Simulation summary

monoclinic Ba2Mn2SnAs4 (barium manganese tin arsenide) [#6]
functional: DFT (r2SCAN)
ΔE_f: -0.74 eV/atom

cubic Mg2CoH7 (magnesium cobalt hydride) [#225], spin-unpolarized
functional: DFT (r2SCAN)
ΔE_f: -0.10 eV/atom

rhombohedral Fe-Co compound Fe3Co2 [#166]
functional: DFT (r2SCAN)
ΔE_f: -0.16 eV/atom

monoclinic ZrTa3Nb2N3 (zirconium tantalum niobium nitride) [#8]
functional: DFT (PBE)
ΔE_f: -0.99 eV/atom

monoclinic TeO2 (tellurium(IV) oxide) [#14]
functional: DFT (r2SCAN)
ΔE_f: -1.05 eV/atom
observed: TeO2 (P41212): formation enthalpy = -77.69 kcal/mol (298 K)

KMnHO [I212121]
functional: r²SCAN+rVV10
ΔE_f: -1.09 eV/atom

cubic Tl2Pb6Te7 (thallium lead telluride) [#225]
functional: r²SCAN+rVV10
ΔE_f: -0.30 eV/atom

orthorhombic Sr-Pt-In compound SrPtIn [#62]
functional: DFT (r2SCAN)
ΔE_f: -0.88 eV/atom

cubic Pa2Rh6B (protactinium rhodium boride) [#225]
functional: DFT (r2SCAN)
ΔE_f: -0.97 eV/atom

rhombohedral Hf2B2C [#166]
functional: DFT (PBE)
ΔE_f: -0.94 eV/atom

marcasite manganese diantimonide, spin-unpolarized
functional: DFT (r2SCAN)
ΔE_f: 0.26 eV/atom

K2NaInAs2 [Ibam]
functional: r²SCAN+rVV10
ΔE_f: -0.65 eV/atom

tetragonal La-Ni-Bi compound La2NiBi4 [#115]
functional: r²SCAN+rVV10
ΔE_f: -0.75 eV/atom

tetragonal CuBaTeF [#129]
functional: r²SCAN+rVV10
ΔE_f: -2.16 eV/atom

orthorhombic Sc3Pt4Si4 (scandium platinum silicide) [#71]
functional: DFT (r2SCAN)
ΔE_f: -1.09 eV/atom

RbCu3O2 [C2/c]
functional: DFT (PBEsol)
ΔE_f: -0.66 eV/atom

V2CoH6 [Immm]
functional: DFT (r2SCAN)
ΔE_f: -0.14 eV/atom

monoclinic NdCuSe2 (neodymium copper selenide) [#14]
functional: DFT (r2SCAN)
ΔE_f: -1.46 eV/atom

tetragonal ThAu2Si2 (thorium gold silicide) [#139]
functional: DFT (r2SCAN)
ΔE_f: -0.57 eV/atom

orthorhombic Sc2TiFe2Si3 (scandium titanium iron silicide) [#63]
functional: DFT (PBE)
ΔE_f: -0.72 eV/atom

orthorhombic TbB3O6 (terbium metaborate) [#72]
functional: DFT (PBE)
ΔE_f: -2.74 eV/atom

NiMnVO5 [C2/c]
functional: PBE+U
ΔE_f: -1.96 eV/atom

cubic Mn-Pd compound MnPd7 [#225]
functional: DFT (r2SCAN)
ΔE_f: -0.20 eV/atom

tetragonal UCu2Si2 (uranium copper silicide) [#139]
functional: DFT (r2SCAN)
ΔE_f: -0.43 eV/atom

hexagonal Zr-Mn-In compound Zr5MnIn3 [#193]
functional: DFT (r2SCAN)
ΔE_f: -0.28 eV/atom

monoclinic KAgV2O6 (potassium silver vanadium oxide) [#15]
functional: r²SCAN+U
ΔE_f: -2.06 eV/atom

CaNiBi [Pnma]
functional: DFT (r2SCAN)
ΔE_f: -0.50 eV/atom

monoclinic KTaS3 (potassium tantalum sulfide) [#9]
functional: hybrid DFT (HSE06)
ΔE_f: -1.24 eV/atom

Sn [C2221]
functional: DFT (r2SCAN)
ΔE_f: 0.05 eV/atom
observed: Sn (grey, Fd-3m): formation enthalpy = -2.09 kJ/mol (298 K, relative to white Sn)

hexagonal EuTe (europium monotelluride) [#194]
functional: r²SCAN+rVV10
ΔE_f: -1.75 eV/atom
observed: EuTe (rock-salt, Fm-3m): formation enthalpy = -389.9 kJ/mol (298 K)

InC2O4Br3 [C2/m]
functional: r²SCAN+rVV10
ΔE_f: -1.14 eV/atom

orthorhombic MoGeSi [#62]
functional: DFT (r2SCAN)
ΔE_f: -0.31 eV/atom